First-principles data

Within TPSS, P$_{2}$SeTa$_{2}$Te [C2] (remark: doubtful: it includes the strain energy of another functional's geometry) is found to have an E$_{mix}$ (ref. TaPSe and TaPTe, both Immm) of 27.98 meV atom⁻¹.